Computed values

B2GP-PLYP-D3(BJ)//ωB97X-D3(BJ) predicts that gaseous RuH2Cl⁺ (quintet, rearranged, cation of: chlorodihydridoruthenium) (remark: the singlet is spin-contaminated, so the true gap may differ much; a ground state's spin is unsure) has an electronic energy of the singlet relative to the quintet of 0.63 eV.

rev-vdW-DF2//r2SCAN+rVV10 predicts that AlMe3 adsorbed on bare AlN(10-10) (coverage 1.08 per nm², reacted: split into AlC2H6 (on Al and N) and CH3 (on Al), 1 Al-C bond opened) (remark: not checked against measurements; counts from the monomer, though the vapour can be largely dimers; other products may be lower) has a reactive adsorption energy from the gas (negative if exothermic) of -3.17 eV.

r2SCAN ΔSCF on r2SCAN+rVV10 geometries predicts that a surface Si atom (bonded to H and 2 Si, and to O of the adsorbate; 0.1 Å above the adsorbate-free surface's top heavy atom) beside reacted SO2 (inserted into a surface Si-Si bond) on Si(100)-(2×1):H with H–Si–Si–H dimers (adsorbate coverage of 0.85 per nm²) (remark: its lab check passed, but had no case like this; other products may be lower) has a core-level Si 2p3/2 binding energy (from the vacuum level of the adsorbate-free surface, calibrated to one measured line) of 105.05 eV, a core-level Si 2p3/2 binding-energy shift (relative to the substrate's own line) of 1.20 eV, an initial-state part of the Si 2p3/2 shift (relative to the substrate's own line) of 0.61 eV and a final-state (screening) part of the Si 2p3/2 shift (relative to the substrate's own line) of 0.59 eV.

r2SCAN + Boltzmann transport predicts that CaPd2P2 [I4/mmm] (remark: this method missed its lab check) has a phonon-limited resistivity at 673 K (along a) of 73.3 μΩ cm, a phonon-limited resistivity at 673 K (along c) of 28.4 μΩ cm and a phonon-limited resistivity at 673 K (averaged over directions) of 48.0 μΩ cm.